DFT results

Task: estimate the r²SCAN+rVV10 result for Hf(OMe)4 adsorbed on amorphous SiO2 with 4.1 Si-CH3 per nm² (coverage 0.69 per nm², intact) (remark: one small patch, and a learned potential made the glass).
Answer: energy cost of deforming the surface to its adsorbed geometry 2.08 eV, ΔE_def of the adsorbate 1.23 eV, E_int between the deformed adsorbate and surface -4.34 eV and dispersion component of the adsorption energy from the nonlocal correlation functional -0.84 eV

Task: estimate the r²SCAN+rVV10 result for H2O on Si(100)-(2×1) with each dimer atom capped by a single H (coverage 0.85 per nm², intact).
Answer: energy cost of deforming the surface to its adsorbed geometry 0.01 eV, ΔE_def of the adsorbate 0.00 eV, E_int between the deformed adsorbate and surface -0.26 eV, dispersion component of the adsorption energy from the nonlocal correlation functional -0.10 eV, adsorption ΔZPE 0.05 eV and highest harmonic wavenumber of the adsorbate 3840 cm-1